Calculations on heavily hafnium-doped GaN (P63mc, 2.78% of the gallium replaced, 1.2×10²¹ dopant atoms/cm³) (without spin-orbit coupling, periodic arrangement of neutral dopant atoms, undoped bulk r2SCAN cell dimensions) with TASK on r2SCAN geometries (remark: not checked against measurements) yield a mean energy of the Hf d level in the conduction band relative to the VBM of 5.28 eV, an energy above the valence band edge of the bottom of the conduction-band Hf d level of 5.04 eV, an upper limit of the conduction-band Hf d level above the valence band maximum (VBM) of 5.77 eV, a Hf d-level filling in the conduction band of 0.0 % and a projection of the conduction-band Hf d level onto the Hf atom of 49 %.